Computed values

Crystal & Space group & System & Functional & Remark & Result \\
\hline
hydroxylated α-cristobalite SiO$_2$(101) (single silanols, 4.9 OH/nm²) & - & O atom (in C3H9O2Si; bonded to C and Si; accepting an H bond from O; one of 2 alike) of the adsorbed product of the step O-H* + SiMe(OMe)3 → O-SiMe(OMe)2* + MeOH, θ = 0.61 nm⁻² & r2SCAN on r2SCAN+rVV10 geometries & the product may have lower forms & atoms-in-molecules (AIM) charge on O in the ground state -1.39 e; Bader atomic charge q(O) in the core-hole final state, hole charge counted -0.78 e; increase in the adsorbate's Bader electron population with the core hole (an overestimate of the charge transfer) 0.11; full span of initial-state O 1s XPS shifts within the set of like atoms (highest − lowest) 0.09 eV \\
monoclinic hafnium oxide & P2$_1$/c & titanium dopant on a hafnium site paired with interstitial nitrogen, charge +3, atom: O with 1 N at 1.44 Å and 3 Hf at 2.32 to 2.34 Å, 1.4 Å from the defect & r²SCAN & - & QTAIM atomic charge of O in the ground state -0.88 e; O Bader charge variation ΔQ with respect to the perfect lattice 0.47 e \\
monoclinic zirconia & P2$_1$/c & fluorine dopant on an oxygen site paired with a scandium dopant on a zirconium site, net charge 0, at the O lattice position having 3 Zr atoms 2.05 to 2.16 Å away & r²SCAN & - & Bader charge on a single O atom at 5.1 Å from the defect centre -1.35 e \\